DFT results

With DFT (r2SCAN), we obtain for monoclinic Fe2IrAu in C2/m a mean atomic volume of 14.1 A^3/atom. With DFT (r2SCAN), we obtain for tetragonal Ca2ScTaO6 in P4/mmm (remark: doubtful) a hole effective mass (harmonic mean over directions) of 0.779 mₑ. Calculations on orthorhombic Na2Pd3O4 in Immm with DFT (r2SCAN) yield a mean atomic volume of 12.2 A^3/atom. With DFT-PBEsol, we obtain for Hf8Rh2AgAu in I4/mmm a near-Fermi-level density of states (DOS, window half-width ≈ 0.4 eV) of 0.614 states/eV per atom, a Voigt–Reuss–Hill shear modulus of 62.25 GPa, an E_Hill of 163.6 GPa, an ω_max(Γ) of the simulation cell of 175.7 cm⁻¹, a ΔE_mix vs. P4/mmm Hf4RhAu and P4/mmm Hf4RhAg of -1.457 meV atom⁻¹ and an isotropic Poisson ratio (VRH) of 0.314. With DFT (r2SCAN), we obtain for orthorhombic Ta3MoSi2 in Cmmm a near-Fermi-level density of states (DOS, window half-width ≈ 0.2 eV) of 0.557 states/eV per atom. With hybrid DFT (HSE06), we obtain for rhombohedral NaLaBi2O6 in R3 a theoretical minimum direct band gap of 2.141 eV and a hole effective mass (harmonic mean over directions) of 0.967 mₑ. With PBEsol+DMFT, we obtain for orthorhombic CuS2Cl in C2221 a maximum PM-phase persistent d-shell moment of 0.005 Bohr magnetons and a max. instantaneous d moment of 0.454 Bohr magnetons. With DFT (r2SCAN), we obtain for monoclinic LiCdGaTe3 in Cm (remark: doubtful) a direction-averaged optical dielectric constant of 7.052 and an isotropically averaged refractive index n(λ → ∞) of 2.656. Calculations on orthorhombic Mg2Si3 in Pnnm with DFT (r2SCAN) yield an E_f of 0.32 eV per atom. With r²SCAN-L, we obtain for Y2N in R-3m a mean atomic volume of 20.9 A^3/atom. As measured, SnO (P4/nmm) at ambient pressure has a smallest direct gap of 2.27 eV. Calculations on orthorhombic SnO in Pca21 (at 4 GPa) with hybrid DFT (HSE06) (remark: doubtful: the cell's symmetry or starting geometry may have kept it from a lower structure) yield a theoretical minimum direct band gap of 2.235 eV. Calculations on tetragonal TaIr2Cu in I4/mmm (+0.8% biaxial strain in the (001) plane) with DFT-PBEsol yield a mean atomic volume of 14.3 A^3/atom. Calculations on orthorhombic V2Pd in Fmmm with SCAN+rVV10 yield a near-Fermi-level density of states (DOS, window half-width ≈ 0.2 eV) of 0.967 states/eV per atom, a Fermi velocity averaged over the Fermi surface of 3.346 10⁵ m/s and an energy difference ΔE with respect to the P4/nmm phase of 27.50 meV atom⁻¹. With PBE0, we obtain for tetragonal Ga4N2PAs in I-4 a theoretical minimum direct band gap of 2.556 eV. Calculations on monoclinic Pt5Cd in C2/m with MACE-MPA-0 (machine-learned potential) yield a mean atomic volume of 16.1 A^3/atom. With DFT-PBEsol, we obtain for monoclinic Li5YO4 in C2/m an E_f of -2.14 eV per atom.